DFT results

compound  space group  functional  remark  energy of mixing from K3VO8 and Na3VO8 in the I-42m structure [meV/atom]
K2NaVO8  I-42m  DFT (PBEsol)  doubtful: the cell and its end members may not have kept one structure  23.30